Task: estimate the optB88-vdW//rev-vdW-DF2 result for the cyclo-CCCH<sub>2</sub>CHCHCHCH<sub>2</sub>CH adsorption structure on Rh(211) (remark: the same calculation in rev-vdW-DF2 missed its lab check).
Answer: formation energy with CH<sub>4</sub>(g) and H<sub>2</sub>(g) as reference states 6.87 eV

Q: What does rev-vdW-DF2 give for Ti(CH3CH(CH3)OH)(CH3CH(CH3)O)2(NH2) adsorbed on N/Ti-terminated TiN(100) (remark: this method missed its lab check)?
A: The formation energy relative to Ti(s), CH<sub>4</sub>(g), H<sub>2</sub>O(g), NH<sub>3</sub>(g) and H<sub>2</sub>(g) is 0.26 eV.

Q: What does HSE06 give for hydrogen substituting for oxygen (H_O) in amorphous InGaZnO<sub>4</sub> generated with a cooling rate of 270 K/ps (mean over 3 sites with 2 In + 1 Ga + 1 Zn around the site, Fermi level at the conduction band minimum, against ½O2 and ½H2) (remark: a learned potential made the glass; not checked against measurements)?
A: The defect formation energy, q = +1 is 3.17 eV.

Q: What does rev-vdW-DF2 give for Co(CH<sub>3</sub>C(O)CHC(CH<sub>2</sub>)O) adsorbed on Si-terminated CoSi<sub>2</sub>(111) (remark: this method missed its lab check)?
A: The formation energy relative to Co(s), CH<sub>4</sub>(g), H<sub>2</sub>O(g) and H<sub>2</sub>(g) is 4.36 eV.

Task: estimate the HISS result for interstitial O in amorphous In-Ga-Zn oxide (In:Ga:Zn = 3:1:2) (at a site where it rests at charge 0 as a peroxide ion, with O bonded to Ga at 1.95 Å, Zn at 2.38 Å, and O bonded to Zn at 1.98 Å, In at 2.40 Å, In at 2.50 Å, Fermi level at the conduction band minimum, against ½O2) (remark: a learned potential made the glass; not checked against measurements, and a related check on crystals missed; one site in one model).
Answer: defect formation energy, q = 0 0.39 eV

Q: What does optB88-vdW//rev-vdW-DF2 give for the SiHBr<sub>2</sub>/Mo(111) adsorption system (remark: the same calculation in rev-vdW-DF2 missed its lab check; some starts fell apart, so it may be short-lived)?
A: The E<sub>form</sub> (ref. HBr(g), SiH<sub>4</sub>(g), H<sub>2</sub>(g)) is -4.14 eV.

Q: What does HSE06 (relaxed in HSE06) give for F on O's site in amorphous In-Zn oxide (In:Zn = 5:1) (at an O site originally bonded to In at 2.08 Å, In at 2.17 Å, In at 2.28 Å, In at 2.29 Å, Fermi level at the conduction band minimum, against ½F2 and ½O2) (remark: a learned potential made the glass; not checked against measurements; one site in one model)?
A: The defect formation energy, q = +1 is -1.48 eV.

Q: What does HISS give for an O vacancy near the interface of SiO2 on Si(001) under 1.5% biaxial tension (0.3 Å into the Si from interface 1, at a site bonded to 2 Si, Fermi level at the VBM of Si, against O2 molecules) (remark: one site in one model; not checked against measurements)?
A: The formation energy (q = 0) is 5.59 eV.

Task: estimate the r²SCAN+rVV10//rev-vdW-DF2 result for cyclo[CCHCHCHCHCHCHCH] adsorbed on θ-phase CuAl<sub>2</sub>(001) with Al termination (remark: the same calculation in rev-vdW-DF2 missed its lab check).
Answer: formation energy with CH<sub>4</sub>(g) and H<sub>2</sub>(g) as reference states 10.18 eV

Task: estimate the RPBE//rev-vdW-DF2 result for Mo((CH3)3CN)2(N(CH3)2)(NH3) adsorbed on Mo/N-terminated β-Mo2N(001) (remark: the same calculation in rev-vdW-DF2 missed its lab check; the program warned about an electronic state; some starts fell apart, so it may be short-lived).
Answer: formation energy relative to Mo(s), CH<sub>4</sub>(g), NH<sub>3</sub>(g) and H<sub>2</sub>(g) 9.47 eV

Q: What does r2SCAN give for an interstitial N2 molecule in amorphous In-Ga-Zn oxide (In:Ga:Zn = 2:1:3) (at a site beside a void where it rests at charge 0 as an N2 molecule, with N bonded to no metal, and N bonded to no metal, Fermi level at the conduction band minimum, against N2 gas) (remark: a learned potential made the glass; not checked against measurements; without dispersion; one site in one model)?
A: The defect formation energy, q = 0 is 0.54 eV.

Task: estimate the RPBE//rev-vdW-DF2 result for MoHCp2 adsorbed on Mo/Si-terminated tetragonal MoSi2(110) (remark: the same calculation in rev-vdW-DF2 missed its lab check).
Answer: E<sub>f</sub> [reference phases: Mo(s), CH<sub>4</sub>(g), H<sub>2</sub>(g)] 12.72 eV

Task: estimate the HISS result for one N atom replacing one O atom in amorphous In-Zn oxide (In:Zn atomic ratio 1:5) (at an O site originally bonded to Zn at 1.94 Å, Zn at 1.94 Å, Zn at 2.03 Å, Zn at 2.14 Å, Fermi level at the conduction band minimum, against ½N2 and ½O2) (remark: a learned potential made the glass; not checked against measurements, and a related check on crystals missed; one site in one model).
Answer: defect formation energy, q = +1 6.35 eV and defect formation energy, q = -1 4.43 eV

Task: estimate the HSE06 result for an interstitial H2 molecule in amorphous Ga2O3 (mean over sites beside voids, Fermi level at the conduction band minimum, against H2 gas) (remark: a learned potential made the glass; not checked against measurements).
Answer: formation energy of molecular H<sub>2</sub> (q = 0) 0.22 eV

Q: What does optB88-vdW//rev-vdW-DF2 give for hydrogen adatom at the silicon-terminated (112) face of tetragonal WSi<sub>2</sub> (remark: the same calculation in rev-vdW-DF2 missed its lab check)?
A: The formation energy relative to H<sub>2</sub>(g) is -0.58 eV.

Q: What does rev-vdW-DF2 give for AlH<sub>2</sub>(N(CH<sub>3</sub>)<sub>3</sub>) adsorption on Al-terminated Al<sub>3</sub>Ta(110) (remark: this method missed its lab check)?
A: The formation energy relative to Al(s), CH<sub>4</sub>(g), NH<sub>3</sub>(g) and H<sub>2</sub>(g) is 1.28 eV.